First-principles data

Compound	Symmetry	System	Method	Frequency at which the normalised accumulated lattice thermal conductivity for 100 nm crystallites reaches 50% [cm^-1]	Frequency at which the normalised accumulated lattice thermal conductivity for 100 nm crystallites reaches 90% [cm^-1]
YAsS4	P-1	T = 300 K	r2SCAN+rVV10	42	132